DFT results

Task: estimate the PBEsol on rescaled r²SCAN geometries result for (100) cleavage through a layer of substitutional Nb on Mo sites in Mo [Im-3m, No. 229] (2.52 Nb per nm² or 1 per 4 primitive cells of the plane, neutral cell, cut between atomic planes 1.58 Å apart) (remark: not checked against measurements; may be of another magnetic state).
Answer: change in rigid work of separation per Nb atom relative to the pure crystal -0.21 eV, ideal cleavage strength (rigid separation, estimated at the opening where the r2SCAN stress peaks) 41.6 GPa and relative shift of the maximum traction from the pure-crystal value, estimated at the opening of maximum traction in r2SCAN -1.5 %